Computed values

Q: What does HSE06 give for the HfVAu₄ (110) surface (P4/mmm, No. 123) (4.9-Å-thick slab)?
A: The magnetic moment is 0.5 Bohr magnetons per atom.